{"formula": "Hf2ZrSnSe6S2", "sg": "C2", "xc": "SOGGA", "remark": "doubtful: it includes the strain energy of another functional's geometry", "energy of mixing from Hf2ZrSnSe8 and Hf2ZrSnS8 in the C2/m structure [meV/atom]": 2.472}